Computed values

orthorhombic SnSi5C2 in No. 25, +5.4% shear strain between [010] and [100] | DFT (r2SCAN) (remark: doubtful) | absorption index k at 589 nm: 3.665
In4AlP4Sb in Imm2, at 1 GPa | HSEsol (remark: doubtful) | absorption index k at 589 nm: 0.264
tetragonal CdPbSeTe in No. 129, at 4 GPa | DFT-PBEsol (remark: doubtful: two programs disagree under PBEsol) | absorption index k at 589 nm: 3.420
orthorhombic Tl2GeClBr3 in No. 71 | DFT (LDA) (remark: doubtful) | absorption index k at 589 nm: 0.357 | RI at 193 nm: 1.054
tetragonal Sr2Ca2AsBiO in No. 107, -3% biaxial strain in the (110) plane | hybrid DFT (HSE06) (remark: doubtful) | absorption index k at 589 nm: 0.236
orthorhombic Zn8SeTe7 in No. 25, +2.4% shear strain between [100] and [001] | DFT-PBEsol (remark: doubtful) | absorption index k at 589 nm: 0.254 | absorption index k at 193 nm: 2.503
tetragonal Nb3Ta5 in No. 123, on the lattice of V3Ta5 | r²SCAN-L (remark: doubtful) | absorption index k at 589 nm: 2.941
orthorhombic YCuO3 in No. 57 | r²SCANh | absorption index k at 589 nm: 0.000
Ag4C4N4Te3S in Pm, +4.5% biaxial strain in the (001) plane, other dimensions held | DFT (r2SCAN) (remark: doubtful) | absorption index k at 589 nm: 0.025
orthorhombic CdHg3MgSe5 in No. 44, at 1.5 GPa | B3LYP (remark: doubtful) | absorption index k at 589 nm: 0.500
orthorhombic GeS in Pnma | r²SCAN+rVV10 (remark: doubtful) | absorption index k at 589 nm: 0.367
monoclinic As4Se2S3 in No. 15, -3.6% uniaxial strain along [100] | MGGAC (remark: doubtful) | absorption index k at 589 nm: 0.375
orthorhombic Pb4SSe2Te in No. 22 | hybrid DFT (HSE06) (remark: doubtful) | absorption index k at 589 nm: 1.386
MgHg3Se2Te2 in Cmm2, on the lattice of MgCd3Se2Te2 | hybrid DFT (HSE06) (remark: doubtful) | absorption index k at 589 nm: 0.410
orthorhombic CuCd2GaTe4 in No. 31 | DFT-PBEsol (remark: doubtful) | absorption index k at 589 nm: 0.754
Au2CdGeS4 in Pmn21, on the lattice of Ag2CdGeS4 | DFT (r2SCAN) (remark: doubtful) | absorption index k at 589 nm: 0.294